Simulation summary

PBEsol ΔSCF on r2SCAN+rVV10 geometries predicts that a surface Ru atom (bonded to H, 6 Al and 4 Ru, and to Si of the adsorbate; 0.1 Å above the adsorbate-free surface's top heavy atom) beside reacted SiH2 (split into SiH (on Ru) and H (on Ru)) on pristine RuAl(110) (coverage = 1.00/nm2) (remark: its lab check passed, but had no case like this; other products may be lower) has a Ru 3d5/2 CLS relative to the substrate component of 0.33 eV.